First-principles data

Compound & Symmetry & System & Functional & Remark & Highest optical phonon frequency at Γ [cm⁻¹] \\
\hline
orthorhombic Sr2ZrPbO6 & Amm2 & - & SevenNet-0+D3(BJ) (machine-learned potential) & without LO-TO splitting & 731 \\
half-Heusler MnPtSb & - & - & SevenNet-l3i5 (machine-learned potential) & without LO-TO splitting & 168 \\
cubic TiCo & Pm-3m & (001) in-plane biaxial strain of -0.75% & PET-OMat-S (machine-learned potential) & without LO-TO splitting & 223 \\
rhombohedral GaAlO3 & R-3c & - & DFT (PBE) & without LO-TO splitting & 691 \\
Co3Au5 & P4mm & - & PET-OMat-S (machine-learned potential) & without LO-TO splitting & 233 \\
Mn3S2Se & I-4m2 & - & PET-OMat-S (machine-learned potential) & not the ground state; without LO-TO splitting & 278 \\
orthorhombic Sr2PdO3 & Immm & (001) in-plane biaxial strain of +2.4% & PET-OMat-S (machine-learned potential) & without LO-TO splitting & 530 \\
Pb2SSe & R-3m & at 0.5 GPa & MACE-MPA-0 (machine-learned potential) & without LO-TO splitting & 182 \\